1. orthorhombic MgCuAs (space group Pnma): DFT (r2SCAN) calculated lowest direct bandgap 0.26 eV
2. Mg2MnF6 (space group P42/mnm): hybrid DFT (HSE06) calculated band gap 5.5 eV
3. orthorhombic Cs₂TeO₄ (010) (space group Pnma): r2SCAN+rVV10 VBM depth below vacuum (semi-local functional) 6.89 eV, semilocal electron affinity χ = E_vac − E_C 3.04 eV
4. beta-Ga₂O₃, point defect Mgᵢ: a hydrogen-like model (on r2SCAN's band mass) (remark: a hydrogen-like estimate) donor level below the CBM (DD-RSH-CAM) 0.03 eV, distance of the deepest charge transition level from the closer band edge, calculated with DD-RSH-CAM 0.12 eV
5. monoclinic Ta₄CN (space group C2/m): RPBE RPBE ΔE_ads(*H) -0.94 eV, RPBE adsorption energy of OH -1.322 eV, RPBE-calculated ΔE_ads(H) − ΔE_ads(OH) 0.39 eV
6. monoclinic Ni₂Ge₃O₈ (001) (space group C2/m): DFT (r2SCAN) ionization potential 6.3 eV
7. Li2MgGeO4 (space group Pmn21): r2SCAN+U, scaled to measurement Mn²⁺ emission energy (r2SCAN+U) 2.45 eV
8. cotunnite HfO₂ (102) (space group Pnma): DFT (r2SCAN) surface energy σ 1.5 J/m²
9. tetragonal TbNb₂Al₄ (110) (space group I4/mmm): DFT (r2SCAN) surface energy σ 1.8 J/m²
10. hexagonal ScMn₆GaGe₅ (space group P-6m2): DFT (r2SCAN) bulk elastic modulus 131 GPa
11. rhombohedral NaNdO₂ (10-14) (space group R-3m): DFT (r2SCAN) surface energy σ 0.7 J/m²
12. Th2AlC2 (space group I4/mmm): r2SCAN+rVV10 bulk elastic modulus 126 GPa
13. rhombohedral K₂CeTe₃O₁₂ (space group R-3m): DFT (r2SCAN) net magnetic moment μ 0.0 μB/atom
14. hexagonal Lu₅NiPb₃ (10-10) (space group P-62m), spin polarisation off: r2SCAN+rVV10 surface energy σ 1.1 J/m²
15. monoclinic Ti₃V₃Ge₅ (space group C2/m): DFT (r2SCAN) bulk elastic modulus 150 GPa
16. NaAg7Rh8S16 (space group Cm): r2SCANh formation enthalpy -0.6 eV/atom
17. hexagonal RaPd₆Ga₄ (space group P-6m2): DFT (r2SCAN) shear modulus of elasticity 35 GPa, tensile modulus 96 GPa
18. Sr2Cu2ZnO2S2 (space group I4/mmm), O vacancy: r2SCAN, against HSE06's band edges donor transition level below the conduction band minimum 0.60 eV, depth of the deepest CTL from the closest band edge 0.74 eV
19. Nd2Te5 (space group Cmcm): r2SCAN+D4 exfoliation energy normalised by in-plane area 18.31 meV Å⁻²
20. hexagonal Pd₅AuIn₃ (space group P6₃/mcm): DFT (r2SCAN) shear modulus of elasticity 35 GPa, tensile modulus 98 GPa
21. cubic Y₇MoNi₈Bi₈ (space group F-43m): HSEsol density 9.38 g cm⁻³, decomposition energy ΔE_d (compound minus competing phases) 101 meV per atom
22. Cu8Mg4Ge4PTe15 (space group Cm), (51-1) surface: DFT (r2SCAN) surface energy σ 0.4 J/m²
23. triclinic TiTe₇Se₈O₃₂ (space group P1): DFT (r2SCAN) ion-clamped dielectric constant (r²SCAN) 4.17
24. rhombohedral YInSe₃ (space group R3m): hybrid DFT (HSE06) volume per atom 30 A^3/atom